Calculated properties

Within r2SCAN+rVV10 on r2SCAN geometries, interstitially incorporated Al in amorphous MgAl2O4 (charge q = 0, average of all cells) (remark: not checked against measurements; a learned potential made the glass; charge or spin leaves the guest in some cells) is found to have a barrier to migrate 10 Å from its lowest site of 2.29 eV. an extra Ga atom in organosilicate glass (SiCOH) with CH2 as a quarter of its bridges (charge +1, mean over cells) was studied in r²SCAN (remark: not checked against measurements; the glass is a bond-switching model), where its barrier to migrate 10 Å from its lowest site equals 0.72 eV.